Simulation summary

Q: What does DFT (PBEsol) give for Rh self-diffusion along the Σ9 (114)[1-10] symmetric tilt grain boundary in fcc Rh (remark: the same calculation in r2SCAN missed its lab check)?
A: The Rh vacancy migration energy along [11̄0] is 0.98 eV, the Rh vacancy migration energy along [221̄] is 1.42 eV, the migration energy of the Rh self-interstitial atom (SIA) in the [11̄0] direction is 0.09 eV and the migration energy of the Rh self-interstitial atom (SIA) in the [221̄] direction is 0.39 eV.